Calculated properties

WMoS4 (P-6m2), +3.6% uniaxial strain along [0001], other dimensions held by PBE+D3(BJ) => energy relative to the unstrained cell 3.291 meV/atom, uniaxial stress, positive in tension 1.696 GPa